Simulation summary

At the ωB97M-V/SMD//B3LYP-D4 with no outer waters level, [Ba(C6H5O7)(H2O)5]− in water (distorted dodecahedral, singlet, ligand bound by 1 alcohol OH and 2 carboxyl O, protonated at coordinated alcohol O; ligand, in any protonation state: citrate) shows a lowest barium–carboxyl oxygen Wiberg bond order of 0.04, a largest Wiberg bond index between Ba and a carboxyl O of the ligand of 0.05, a Wiberg bond order from Ba to the ligand's alcohol OH of 0.04 and a Ba–O(water) Wiberg bond order of 0.04.